Simulation summary

Within RPBE//rev-vdW-DF2, the reaction W((CH3)3CN)2(N(CH3)2)2* → W((CH3)3CN)2(CH3NCH2)(N(CH3)2)* + H* on Si-terminated tetragonal WSi2(112) is found to have an energy barrier for the surface reaction from the adsorbed initial state of 1.91 eV and an Ea,app (from the gas-phase reactant) of 1.83 eV.

Within DFT (r2SCAN), a Zn atom (bonded to 5 O; 3.47 Å from the defect) at an O vacancy holding two H (charge +2; as one H on metal and a hydroxyl; the missing O was bonded to 2 In and 1 Zn; nearest metals In at 2.1 Å, In at 2.1 Å, Zn at 2.6 Å, Zn at 3.6 Å and Zn at 3.6 Å) in InGaZnO4 (amorphous, low density, 5.53 g/cm³) (remark: such values missed their lab check; a learned potential made the glass) is found to have a ⁶⁷Zn quadrupole coupling constant (C_Q) of 14.3 MHz and a quadrupolar asymmetry parameter ηQ of 0.76.